DFT results

* Ta on Ti's site in amorphous Ti42C17N41, mean over sites: r2SCAN (remark: not checked against measurements; a learned potential made the glass) energy of substitution with Ta and Ti chemical potentials taken from the bulk elements 0.91 eV
* gaseous 1-methoxy-2-methyl-2-propanol (Hmmp), C atom (bonded to 3 H and C; one of 2 alike), free gas-phase molecule: r2SCAN+rVV10 d_C-H 1.09 angstrom, d(C–C) 1.53 angstrom
* In-Zn-O in the amorphous phase (In:Zn at. ratio 1:3), O atom (bonded to 1 In and 3 Zn; 3.58 Å from the defect) at interstitial H (charge -1; as H on metal; nearest metals Zn at 1.7 Å, Zn at 1.7 Å, Zn at 2.6 Å, In at 3.0 Å and Zn at 3.1 Å): HSE06 on r2SCAN geometries (remark: such values missed their lab check; a learned potential made the glass; usually not the lowest form at this charge; includes a lasting rearrangement of the glass) oxygen-17 quadrupolar coupling C_Q -1.94 MHz
* gas-phase reaction Zr(NMe2)3(NEtMe) → ZrH(NMe2)3 + MeN=CHMe: ωB97M-V//PBE0-D3(BJ) (remark: not checked against measurements; the saddle lies below the separated products) enthalpy of activation, ΔH‡, at T = 298 K for one step 154.5 kJ mol⁻¹, Gibbs free energy of activation at 298 K and 1 bar (one step) 159 kJ mol⁻¹, Gibbs free energy of activation at 500 K and 1 bar (one step) 160 kJ mol⁻¹, Gibbs free energy of activation at 700 K and 1 bar (one step) 161 kJ mol⁻¹
* non-crystalline In–Ga–Zn oxide with [In]:[Ga]:[Zn] = 1:3:2, Zn atom (bonded to 4 O at 1.90 to 2.31 Å), no defects, quench #3: LAK on r2SCAN geometries (remark: such values missed their lab check; a learned potential made the glass) ⁶⁷Zn NQCC (C_Q) 50.3 MHz
* RuSi in Pm-3m, slip by [001] on (100): LDA on r2SCAN geometries (remark: not checked against measurements) unstable stacking energy, atoms relaxed only perpendicular to the fault plane 1387 mJ/m²
* tetragonal zirconia, H in an interstitial position: r2SCAN with HSE06 band edges (remark: the host's gap may be too narrow) ε(+/-) − E$_{v}$ 4.00 eV, E$_{c}$ − ε(+/-) 1.71 eV
* bare tungsten(110), tricarbonyl(trimethylenemethane)ruthenium adsorbed on a full inhibitor layer of trimethoxy(propyl)silane (bound by Si(nPr)(OMe)3 → SiC5H13O2* + CH2O* + ½ H2; 2.0 per nm²), lateral cell area: 1.48 nm²: transition-state theory on rev-vdW-DF2//r2SCAN+rVV10 (remark: not checked against measurements; with estimated vibrations) log10(k$_{des}$/s⁻¹) for molecular desorption at 150 °C 12.0
* the gas-phase ion-pair formation e⁻ + Ga(MeCp)Me2 → GaMe2⁺ + MeCp⁻ + e⁻: B2GP-PLYP-D3(BJ)//ωB97X-D3(BJ) (remark: not checked against measurements) thermochemical threshold at 0 K 7.23 eV
* α-cristobalite SiO$_{2}$(101) surface with 4.9 single silanol groups per nm², band of the symmetric C-H stretch of CH3 bonded to N (4 modes per cell) at the reacting site after the step O-H* + HfCp(NMe2)3 → O-Hf(C5H5)(NMe2)2* + HNMe2, lateral cell size 1.6 nm²: rev-vdW-DF2 (remark: the product may have lower forms) average interatomic distance in the bonds that stretch 1.109 angstrom
* dimerized Si(100) (2×1) with a single Cl chemisorbed on every dimer atom, one impact of a neutral 50 eV Ar atom, incident at 55° from the normal, on a line that passes 1.76 Å from Cl 1.9 Å above the top and 0.50 Å from Cl 1.9 Å above the top, slab at 0 K, depths below the host's highest atom, negative above it: r2SCAN molecular dynamics (remark: one trajectory, not a mean) potential energy gained by the system at time 0.8 fs -0.02 eV, potential energy gained by the system at time 5 fs 0.05 eV, potential energy gained by the system at time 9.2 fs 0.50 eV, potential energy gained by the system at time 13.4 fs 2.17 eV, potential energy gained by the system at time 17.8 fs 4.57 eV, potential energy gained by the system at time 22.2 fs 4.10 eV
* NbBr$_{5}$* + SiI$_{3}$* -> NbBr$_{4}$* + SiBrI$_{3}$* on Si-terminated NbSi$_{2}$ (10$\bar{1}$2): rev-vdW-DF2 (remark: further bonds break past the saddle) Nb-Br separation at the saddle point for the dissociating bond 2.94 angstrom, forming Br-Si bond distance at the TS 2.86 angstrom, absolute value of the transition-state imaginary frequency, frozen slab 114 1/cm, net Bader charge of the adsorbate at the transition state -1.24 e, ZPE correction to E$_{a}$,fwd -0.01 eV
* In-Zn-O in the amorphous phase (In:Zn at. ratio 1:1), metal with a share of the trapped electrons at an O vacancy holding one H (charge -1; with two electrons trapped on metals): r2SCAN ΔSCF (remark: not checked against measurements; a learned potential made the glass; without the cell's charged background, about 0.2 eV higher per unit of positive charge; most sites may ionize in a larger cell; some sites aren't minima in HSE06; most sites are probably less stable than at charge +1) In 3d core-level shift (CLS) averaged over 8 In sites and referenced to the mean In binding energy in the defect-free film -0.31 eV, lower end of the range of In 3d binding-energy shifts ΔE$_{b}$ at 8 In sites (zero at the In mean of the film without defects) -0.57 eV, maximum ΔE$_{B}$(In 3d) over 8 In-occupied sites, referenced to the mean for In in the defect-free film -0.01 eV
* copper dialuminide (CuAl$_{2}$) in No. 140, V_Al–Br complex, Br coordinated by 6 Al and 4 Cu: RPBE on rescaled r2SCAN geometries (remark: not checked against measurements; the small cell strains the interstitial, raising its energy) interstitial Br–vacancy binding energy without zero-point correction (positive = attractive) 1.86 eV, Br–vacancy binding energy (relative to interstitial Br, positive for attraction, with r2SCAN ZPE correction) 1.86 eV
* the reaction ZrCl4* + H* → ZrCl3* + HCl* on Si-terminated ZrSi2(021) (axes c < a < b): r2SCAN+rVV10//rev-vdW-DF2 (remark: the same calculation in rev-vdW-DF2 missed its lab check; the saddle is mainly another motion than the bond's breaking) activation energy relative to the separately adsorbed reactants 1.54 eV
* gas-phase reaction PH2(NEtMe) → PH + HNEtMe: transition-state theory on ωB97M(2)//PBE0-D3(BJ) (remark: not checked against measurements; the products need a change of spin) log10 of the first-order rate coefficient at the high-pressure limit, in s⁻¹, at 200 °C -10.9, log10 of the first-order rate coefficient at the high-pressure limit, in s⁻¹, at 300 °C -6.7, log10 of the first-order rate coefficient at the high-pressure limit, in s⁻¹, at 400 °C -3.7
* Si substituting for Al at the Σ9 (221)[1-10] symmetric tilt grain boundary in CsCl-type RuAl, one solute atom per 0.80 nm²: PBEsol (remark: not checked against measurements) solute-induced change in the work of separation per solute atom in the Rice-Wang model, lowest-energy site on either fracture surface (negative = embrittling) 0.06 eV
* hydrogen–vacancy complex (one H in V_O) in amorphous InGaZnO$_{4}$ quenched at a rate of 3 K ps⁻¹, E$_{F}$ = E$_{C}$, with ½O$_{2}$ and ½H$_{2}$ as reference states: HISS (remark: a learned potential made the glass; not checked against measurements) root-mean-square deviation of the formation energy from its site average, charge +1 0.44 eV
* the second transition state in the aqueous cleavage of the Si-Ge bond of SiHF2-GeH3 (a cluster model of SiGe) by OH⁻, 3 further explicit waters, etchant at 1 mol/L, associative path; at this point: Si-Ge breaks: B3LYP-D4/C-PCM distance between the central Si and the leaving Ge 3.262 angstrom, absolute value of the imaginary frequency 60 1/cm
* fourth transition state in the aqueous cleavage of the Si-N bond of Si(NH2)2F-NHSiH3 (a cluster model of silicon nitride) by water, 4 further explicit waters, in pure water, associative path; at this point: H transfer: B3LYP-D4/C-PCM distance between the central Si and the leaving N 1.827 angstrom, absolute value of the imaginary frequency 447 1/cm
* fragmentation of gaseous WO$_{2}$(OH) into WO$_{2}$ and OH⁻ upon electron capture: ωB97M-V//ωB97X-D3(BJ) (remark: not checked against measurements; spin-contaminated) thermochemical threshold at 0 K 3.62 eV
* aqueous Si-O scission with HCl as the etching species (Si(OH)$_{3}$-OSi(OH)$_{3}$ cluster for SiO$_{2}$), 1 M pre-complexed etchant, +3 explicit H2O, associative route: ωB97M-V/SMD//B3LYP-D4 (remark: this method missed its lab check) electronic part (gas phase) of the Gibbs activation barrier at 25 °C 96.5 kJ mol⁻¹, continuum solvation correction ΔΔG_solv to the free-energy barrier at 25 °C -13.7 kJ mol⁻¹, ZPE contribution to ΔG‡ at 25 °C -2.4 kJ mol⁻¹, thermal enthalpy contribution to ΔG‡ at 25 °C 1.2 kJ mol⁻¹, activation entropy term −TΔS‡ at 25 °C -2.0 kJ mol⁻¹
* the aqueous cleavage of the Hf-O bond of Hf(OH)3-OHf(OH)3 (a cluster model of HfO2) by HBr, 3 further explicit waters, etchant at 1 mol/L, its parts already together, a path on which the metal first binds the new group: LC-ωPBE-D3(BJ)/SMD//B3LYP-D4 (remark: this method missed its lab check; the change with temperature is unreliable; the metal has fewer neighbors than in many solids, so may react far more easily than its film; the metal may hold too few waters; ωB97M-V's barriers on metals are below measured ones; forms with a further bridge, which can be much lower, were left out) log10 of the Eyring rate constant per bond (s⁻¹) at 80 °C and 1 M preassociated etchant 4.2
* dissociative ionization of gas-phase SF$_{2}$Br by electron impact to give SF$_{2}$⁺ + Br + 2e⁻: PBE0-D3(BJ)//ωB97X-D3(BJ) (remark: not checked against measurements) thermochemical threshold at 0 K 10.70 eV